[transition-state theory on rev-vdW-DF2//r2SCAN+rVV10] amorphous SiO2 after drying, with exposed, strained Si and a free OH coverage of 1.4 per nm², reaction O-H* + GeCl4 → O-GeCl3* + HCl, lateral cell area 1.45 nm², under 10 Pa of gas (remark: this method missed its lab check on sticking probabilities; one patch of a glass that a learned potential made; the slab has a lower form): activation energy for reaction out of the adsorbed state from the Arrhenius equation at 250 °C = 0.96 eV, log10 of the rate constant from the adsorbed state in s⁻¹ at 250 °C = 2.3, log10 of the reverse rate constant in s⁻¹ at 250 °C = 3.4, log10 of the reactive sticking probability at 250 °C = -10.1
[transition-state theory on optB88-vdW//r2SCAN+rVV10] amorphous Si3N4 with 4.3 NH2 and 4.3 NH per nm², reaction [C5H7O2]* + Ru(C6H6)(chd) → [C5H7O2]Ru(C6H6)* + chd (Ru(C6H6)(chd) = (benzene)(1,3-cyclohexadiene)ruthenium) at a full inhibitor layer of acetylacetone (enol) (bound by Hacac + NH2* → C5H7O2* + NH3; 3.4 per nm²), less one molecule per cell,, 1.16 nm² cell, gas at 10 Pa (remark: not checked against measurements; from a constrained structure, not a true saddle; its edge-sharing tetrahedra may be unusually reactive; one patch of a glass that a learned potential made; the slab has a lower form; the true top may be higher; with estimated vibrations): activation energy for reaction out of the adsorbed state from the Arrhenius equation at 250 °C = 2.47 eV, log10 of the rate constant from the adsorbed state in s⁻¹ at 250 °C = -10.6, log10 of the reactive sticking probability at 250 °C = -21.2